{"compound": "hexagonal IrMn₃", "space_group": "P6₃/mmc", "system": "-1.5% [1-100] uniaxial strain", "method": "DFT-PBE", "N(E) within ~0.2 eV of E_F [states/eV per atom]": 1.107, "strain energy per atom [meV per atom]": 3.149, "uniaxial stress (tension positive) [GPa]": -5.995}
{"compound": "orthorhombic AlIn₂N₄Y", "space_group": "Pmm2", "method": "DFT-r2SCAN", "mean atomic volume [Å³ per atom]": 12.2}
{"compound": "orthorhombic Mg₂O₃Zn", "space_group": "Immm", "method": "DFT-PBE", "length of lattice vector a [Å]": 3.029, "b [Å]": 4.275, "unit-cell parameter c [Å]": 9.073, "density [g/cm³]": 4.580, "average nearest-neighbour interatomic distance [Å]": 2.122, "d_min(O–first shell) [Å]": 2.115}
{"compound": "Ca2MgMn3", "space_group": "Ama2", "method": "DFT-PBE", "length of lattice vector a [Å]": 9.761, "b [Å]": 9.651, "unit-cell parameter c [Å]": 5.513}
{"compound": "TiSiO4", "space_group": "Cmmm", "system": "-1.6% biaxial strain in the (010) plane", "method": "DFT-PBE", "length of lattice vector a [Å]": 6.195, "b [Å]": 6.380, "unit-cell parameter c [Å]": 2.760, "density [g/cm³]": 4.260, "average nearest-neighbour interatomic distance [Å]": 1.814, "d_min(O–first shell) [Å]": 1.790}
{"compound": "trigonal GaN₃Y₂", "space_group": "P3m1", "method": "AM05", "remark": "doubtful: it includes the strain energy of another functional's geometry", "enthalpy of formation [eV/atom]": -1.24}
{"compound": "rhombohedral Bi₂FeO₆Ru", "space_group": "R3", "system": "+1.6% strain along [0001], no Poisson relaxation", "method": "DFT-PBEsol", "N(E) within ~0.2 eV of E_F [states/eV per atom]": 0.704, "spin polarisation in the vicinity of the Fermi level [%]": 18.28, "largest local spin magnetic moment μ_spin [Bohr magnetons]": 3.618}
{"compound": "orthorhombic HfSi₄TiW₂", "space_group": "Pmm2", "system": "+2.4% isotropic strain within the (001) plane", "method": "DFT (LDA)", "mean atomic volume [Å³ per atom]": 15.4}